near-interfacial H_i defect in an a-Hf0.5Zr0.5O2/a-SiO2 stack, 4.5 Å inside a-Hf0.5Zr0.5O2 from interface 1, coordinated by 1 O (q = +2) or by 1 Hf and 1 Zr (q = -2); HSE06 (remark: one site in one model; a metastable level; the H stays a proton, with its electrons on the stack's own atoms; its depth differs with its charge; this method missed its lab check); 0/-1 CTL referenced to the VBM of amorphous Hf0.5Zr0.5O2: 2.59 eV; trap depth below the conduction band of amorphous Hf0.5Zr0.5O2, 0/-1 transition: 2.72 eV; 0/-1 CTL referenced to the VBM of amorphous SiO2: 3.30 eV; trap depth below the conduction band of amorphous SiO2, 0/-1 transition: 4.18 eV